Calculated properties

We ran rev-vdW-DF2//r2SCAN+rVV10 on the reaction Mo(NMe2)4 → C8H23MoN4* + H* (by C-H scission; Mo(NMe2)4 = tetrakis(dimethylamido)molybdenum) at a full inhibitor layer of butanethiol (bound by BuSH → C4H9* + S* + ½ H2; 2.7 per nm²), less one molecule per cell, on clean W(110) (1.48 nm² of surface per supercell) (remark: not checked against measurements; an unconfirmed saddle) and found that its transition-state energy (relative to the separated reactants) is -0.42 eV and its shift of the transition-state energy by the inhibitor (inhibited less uninhibited surface, each at its best site) is 3.40 eV.

When the reaction [C4H9S]* + Ru(PhEt)(Et-chd) → [C4H9S]Ru(PhEt)* + Et-chd (Ru(PhEt)(Et-chd) = (1-ethyl-1,4-cyclohexadiene)(ethylbenzene)ruthenium) at a full inhibitor layer of butanethiol (bound by BuSH → C4H9S* + ½ H2; 5.7 per nm²) on clean Ru(0001) (1.57 nm² of surface per supercell) is calculated with optB88-vdW//r2SCAN+rVV10 (remark: not checked against measurements; from a constrained structure, not a true saddle; its electronic state is in doubt), the transition-state energy (relative to the separated reactants) is 6.46 eV and the activation barrier (from the adsorbed state) is 7.21 eV.

We ran ωB97M-V//r2SCAN+rVV10 on the reaction O-[C4H12NSi]* + HfCl4 → O-HfCl3* + [C4H12NSi]Cl at a full inhibitor layer of bis(dimethylamino)dimethylsilane (bound by SiMe2(NMe2)2 + H* → SiC4H12N* + C2H7N; 1.8 per nm²) on amorphous Al<sub>2</sub>O<sub>3</sub> film surface with an areal OH density of 7.2/nm² (1.11 nm² of surface per supercell) (remark: not checked against measurements; an unconfirmed saddle; one patch of a glass that a learned potential made; the slab has a lower form) and found that its transition-state energy (relative to the separated reactants) is 0.34 eV and its activation barrier (from the adsorbed state) is 2.09 eV.

When the reaction Si-O + HF → Si-F + H-O of one molecule with one Si-O bond in compacted amorphous SiO<sub>2</sub> (one representative site, d(Si–O) = 1.62 Å, ∠Si–O–Si = 139°, attacked Si bound to 4 O, leaving O to 2 Si) is calculated with PBE0-D3(BJ) on r2SCAN+rVV10 geometries (remark: barely checked against measurements; the glass is a bond-switching model; probably about 0.2 eV too low, to judge by coupled cluster on molecules; the attacked bond doesn't fully break), the transition-state energy (relative to the free gas and the empty glass) is 1.25 eV and the activation barrier (from the molecule's lowest state beside the bond) is 1.16 eV.

We ran r2SCAN+rVV10 on the reaction Si-CH3 + CH3OH → Si-OCH3 + CH4 of one molecule with one Si-CH3 bond in amorphous carbon-doped silicon oxide (SiCOH) with a methyl/Si molar ratio of two thirds (represented by Si<sub>27</sub>C<sub>18</sub>O<sub>45</sub>H<sub>54</sub>) (at one 1.84 Å bond picked for a low transition state and for a low product, with the attacked Si bonded to 3 O and 1 C, and the leaving C to 3 H and 1 Si at angles of 109°, 112° and 112° to the bond) (remark: barely checked against measurements; the glass is a bond-switching model; probably about 0.2 eV too low, to judge by coupled cluster on molecules) and found that its transition-state energy (relative to the free gas and the empty glass) is 1.39 eV and its activation barrier (from the molecule's lowest state beside the bond) is 2.00 eV.

We ran HSE06-D3(BJ)//r2SCAN+rVV10 on the reaction N-[C4H8O]* + RuCp2 → N-Ru(C5H5)* + [C4H8O]C5H5* (RuCp2 = bis(cyclopentadienyl)ruthenium) at a full inhibitor layer of butanal (bound by butanal → C4H8O*; 0.9 per nm²) on amorphous Si3N4 with 4.3 NH2 and 4.3 NH per nm² (1.16 nm² cell) (remark: not checked against measurements; a higher saddle may lie on the way; from a constrained structure, not a true saddle; its edge-sharing tetrahedra may be unusually reactive; one patch of a glass that a learned potential made; the slab has a lower form) and found that its transition-state energy (relative to the separated reactants) is 3.48 eV and its activation barrier (from the adsorbed state) is 4.47 eV.

We ran HSE06-D3(BJ)//r2SCAN+rVV10 on the reaction [C6H6N]* + HfCl4 → Cl* + [C6H6N]HfCl3 at a full inhibitor layer of aniline (bound by aniline + OH* → C6H6N* + H2O; 4.2 per nm²) on amorphous HfO<sub>2</sub> film surface with an areal OH density of 6.7/nm² (1.19 nm² of surface per supercell) (remark: not checked against measurements; from a constrained structure, not a true saddle; one patch of a glass that a learned potential made) and found that its transition-state energy (relative to the separated reactants) is 0.54 eV and its activation barrier (from the adsorbed state) is 1.22 eV.

When the reaction MoO2Cl2 → MoOCl2* + O* at a full inhibitor layer of (dimethylamino)trimethylsilane (bound by SiMe3(NMe2) → SiC5H14N* + ½ H2; 2.0 per nm²), less one molecule per cell, on clean Co(0001) (1.47 nm² of surface per supercell) is calculated with r2SCAN+rVV10 (remark: not checked against measurements), the transition-state energy (relative to the separated reactants) is -2.33 eV, the activation barrier (from the adsorbed state) is 0.50 eV, the shift of the transition-state energy by the inhibitor (inhibited less uninhibited surface, each at its best site) is -0.33 eV and the reaction energy (from the separated reactants to the adsorbed products) is -2.34 eV.

We ran rev-vdW-DF2//r2SCAN+rVV10 on the reaction [C4H9O3P]H* + RuCp2 → [C4H9O3P]Ru(C5H5)* + CpH (RuCp2 = bis(cyclopentadienyl)ruthenium) at a full inhibitor layer of butylphosphonic acid (bound by BuPO3H2 → PC4H10O3* + ½ H2; 5.4 per nm²), less one molecule per cell, on clean Cu(111) (1.48 nm² of surface per supercell) (remark: not checked against measurements; a higher saddle may lie on the way; from a constrained structure, not a true saddle; the reference layer relaxed to a lower form) and found that its transition-state energy (relative to the separated reactants) is 3.13 eV and its activation barrier (from the adsorbed state) is 3.54 eV.

We ran r2SCAN+rVV10 on the reaction [C5H4N]* + MoO2Cl2 → Cl* + [C5H4N]MoO2Cl* at a full inhibitor layer of pyridine (bound by pyridine → C5H4N* + ½ H2; 4.5 per nm²) on bare TiN(100) (1.78 nm² cell) (remark: not checked against measurements; from a constrained structure, not a true saddle; the top may be a constrained point on the way into the layer) and found that its transition-state energy (relative to the separated reactants) is 0.86 eV.

We ran r2SCAN+rVV10 on the reaction Mo(cht)(CO)3 → C10H7MoO3* + H* (by C-H scission; Mo(cht)(CO)3 = tricarbonyl(cycloheptatriene)molybdenum) on clean Pt(111) (1.07 nm² of surface per supercell) (remark: this method missed its lab check on barriers; crowded by its periodic images; its electronic state is in doubt) and found that its transition-state energy (relative to the separated reactants) is -3.23 eV.

We ran PBE0-D3(BJ) on r2SCAN+rVV10 geometries on the reaction Si-O + H2O → Si-OH + H-O of one molecule with one Si-O bond in a-Zn<sub>2</sub>SiO<sub>4</sub> (for a representative 1.62 Å bond between the Si under attack (bound to 4 O) and the leaving-group O (bound to 1 Si and 2 Zn, at 120° and 141° to the bond)) (remark: barely checked against measurements; a learned potential made the glass; other bonds change too; probably about 0.2 eV too low, to judge by coupled cluster on molecules; the search is unsure in glasses with a metal; the highest of 2 saddles; the attacked bond doesn't fully break) and found that its transition-state energy (relative to the free gas and the empty glass) is 0.77 eV.

We ran rev-vdW-DF2//r2SCAN+rVV10 on the reaction [C2H5O]* + Mo(NtBu)2(NMe2)2 → NMe2* + [C2H5O]Mo(NtBu)2(NMe2) (Mo(NtBu)2(NMe2)2 = bis(tert-butylimido)bis(dimethylamido)molybdenum) at a full inhibitor layer of ethanol (bound by EtOH → C2H5O* + ½ H2; 5.9 per nm²), less one molecule per cell, on clean Mo(110) (1.54 nm² of surface per supercell) (remark: not checked against measurements; a lower path may exist; an unconfirmed saddle; the reference layer relaxed to a lower form) and found that its transition-state energy (relative to the separated reactants) is 2.24 eV and its activation barrier (from the adsorbed state) is 2.89 eV.

We ran r2SCAN+rVV10 on the reaction HfCl4 → HfCl3* + Cl* at a full inhibitor layer of butylphosphonic acid (bound by BuPO3H2 → PC4H10O3* + H*; 3.8 per nm²), less one molecule per cell, on bare TiSi<sub>2</sub> (C54) (001) (1.57 nm² of surface per supercell) (remark: not checked against measurements; an unconfirmed saddle; other bonds change too; the slab has a lower form) and found that its transition-state energy (relative to the separated reactants) is -1.54 eV, its activation barrier (from the adsorbed state) is 0.40 eV and its shift of the transition-state energy by the inhibitor (inhibited less uninhibited surface, each at its best site) is 1.85 eV.

When the reaction [C6H5N]H* + Ti(NMe2)4 → [C6H5N]Ti(NMe2)3* + HNMe2 (Ti(NMe2)4 = tetrakis(dimethylamido)titanium) at a full inhibitor layer of aniline (bound by aniline + OH* → C6H6N* + H2O; 2.7 per nm²) on amorphous TiO<sub>2</sub> film surface with an areal OH density of 4.1/nm² (1.46 nm² of surface per supercell) is calculated with HSE06-D3(BJ)//r2SCAN+rVV10 (remark: not checked against measurements; one patch of a glass that a learned potential made), the transition-state energy (relative to the separated reactants) is -0.01 eV, the activation barrier (from the adsorbed state) is 1.30 eV, the reaction energy (from the separated reactants to the adsorbed products) is -1.41 eV and the reaction energy (from the separated reactants to the separated products) is -1.07 eV.

When the reaction C=C + HF → C(F)-CH of one molecule with one C=C bond in C<sub>96</sub>H<sub>54</sub> model of a-C:H at 36 at% H (at one 1.32 Å bond picked as typical, with the attacked C bonded to 3 C, and the double bond's other C to 3 C at angles of 116° and 126° to the bond) is calculated with r2SCAN on r2SCAN+rVV10 geometries (remark: barely checked against measurements; the glass is a bond-switching model; probably about 0.2 eV too low, to judge by coupled cluster on molecules), the transition-state energy (relative to the free gas and the empty glass) is 1.93 eV and the activation barrier (from the molecule's lowest state beside the bond) is 2.33 eV.